Calculated properties

r²SCAN run on cubic Ba4SrPa3O12 (Im-3m) finished: EFG Vzz (Ba) = 0.07 ×10²¹ V/m², quadrupole asymmetry parameter for barium = 0.05, Ba NQCC (absolute value) = 0.415 MHz, position of the highest-frequency peak in the barium NQR spectrum = 0.208 MHz, EFG Vzz (Sr) = 0.00 ×10²¹ V/m²
r²SCAN+rVV10 run on monoclinic Rb2NaTlBr4 (P2/m) finished: EFG Vzz (Na) = 0.191 ×10²¹ V/m², quadrupole asymmetry parameter for sodium = 0.10, Na NQCC (absolute value) = 0.481 MHz, position of the highest-frequency peak in the sodium NQR spectrum = 0.241 MHz, EFG Vzz (Tl) = -3.35 ×10²¹ V/m², quadrupole asymmetry parameter for thallium = 0.98
r²SCAN run on hexagonal Ti3Se3S (P6_3/m) finished: EFG Vzz (S) = 2.70 ×10²¹ V/m², quadrupole asymmetry parameter for sulfur = 0.00, S NQCC (absolute value) = 4.54 MHz, position of the highest-frequency peak in the sulfur NQR spectrum = 2.27 MHz
r²SCAN+rVV10 run on C14H20N4S (P21) finished: EFG Vzz (S) = 20.9 ×10²¹ V/m², quadrupole asymmetry parameter for sulfur = 0.52, S NQCC (absolute value) = 35.1 MHz, position of the highest-frequency peak in the sulfur NQR spectrum = 18.3 MHz
r²SCAN run on trigonal RbTb(SeO4)2 (P-3) finished: EFG Vzz (Rb) = 2.79 ×10²¹ V/m², quadrupole asymmetry parameter for rubidium = 0.00, Rb NQCC (absolute value) = 9.01 MHz, position of the highest-frequency peak in the rubidium NQR spectrum = 4.50 MHz, EFG Vzz (Se) = -6.70 ×10²¹ V/m², quadrupole asymmetry parameter for selenium = 0.00
r²SCAN run on monoclinic SrCa6Zn2 (C2/m) finished: EFG Vzz (Sr) = -3.27 ×10²¹ V/m², quadrupole asymmetry parameter for strontium = 0.25, Sr NQCC (absolute value) = 24.1 MHz, position of the highest-frequency peak in the strontium NQR spectrum = 4.00 MHz, EFG Vzz (Zn) = -1.54 ×10²¹ V/m², quadrupole asymmetry parameter for zinc = 0.77
r²SCAN run on tetragonal KBa2Ga2F11 (I4/mmm) finished: EFG Vzz (K) = -0.90 ×10²¹ V/m², quadrupole asymmetry parameter for potassium = 0.00, K NQCC (absolute value) = 1.31 MHz, position of the highest-frequency peak in the potassium NQR spectrum = 0.656 MHz, EFG Vzz (Ba) = -3.54 ×10²¹ V/m², quadrupole asymmetry parameter for barium = 0.00
r²SCAN run on orthorhombic SrY2MnN4 (Cmcm) finished: EFG Vzz (Mn) = 3.95 ×10²¹ V/m², quadrupole asymmetry parameter for manganese = 0.22, Mn NQCC (absolute value) = 31.5 MHz, position of the highest-frequency peak in the manganese NQR spectrum = 9.36 MHz